Computed values

Crystal, Space group, Case, Method, Result
Pt4Mn, I4/m, -, r2SCAN meta-GGA, mass per unit volume 18.35 g cm⁻³; ΔE vs. competing phases 68 meV/atom; cohesive energy 5.54 eV/atom; electronic density of states at the Fermi level N(EF) 1.09 per eV per atom
MgLi6Te4, P4_2/nmc, -, r²SCAN+rVV10, formation energy -1.1 eV/atom
CaNa2GeO4 (110) surface, Pmn2_1, -, r2SCAN meta-GGA, surface energy σ 0.7 J/m²
La3Al5O12, Ia-3d, -, r2SCAN meta-GGA, formation energy -3.5 eV/atom
Ga2Mg3BaGe2O10Cl2, C2, -, r2SCAN meta-GGA, theoretical direct band gap 4.56 eV
Zr3Au4Sn4, P-43m, neutral Sn vacancy, r2SCAN meta-GGA, change in net spin moment caused by a single vacancy 0.00 μ_B
FeNi12O13, R-3, neutral nickel vacancy, r²SCAN+U, change in net spin moment caused by a single vacancy 2 μ_B
NbPtAl, P63/mmc, neutral Pt vacancy, r2SCAN meta-GGA, change in net spin moment caused by a single vacancy 0.00 μ_B
HgAsP, R3m, -, r²SCAN+rVV10, shear modulus μ 15 GPa; elastic modulus (E) 39 GPa
AgCdBr3, R-3, (0001) surface, r2SCAN meta-GGA, surface energy σ 0.0 J/m²
Mn8Ca3SrO16, Pm, -, HSEsol, theoretical direct band gap 3.10 eV; mass per unit volume 5.03 g cm⁻³; ΔE vs. competing phases 45 meV/atom
GaScO3, P6_3cm, -, DD-RSH-CAM with spin-orbit coupling, theoretical electronic band gap 6.2 eV
Ca3SrN2F2 (01-12) surface, R-3m, -, r2SCAN meta-GGA, semi-local DFT electron affinity (EA) 0.64 eV; ionization energy (IE) calculated with a semilocal XC functional 2.67 eV
Ba3ScRuAsO4, P4/nmm, -, r²SCAN+rVV10, mass per unit volume 6.21 g cm⁻³; ΔE vs. competing phases 12 meV/atom; cohesive energy 5.86 eV/atom; electronic density of states at the Fermi level N(EF) 0.09 per eV per atom
Mg2ZnP2, I-42d, -, r2SCAN meta-GGA, mass per unit volume 2.85 g cm⁻³; ΔE vs. competing phases 34 meV/atom; cohesive energy 2.96 eV/atom
ordered Cd0.5Zn0.5Te, R3m, -, r²SCAN+rVV10, net spin moment 0.0 μB per atom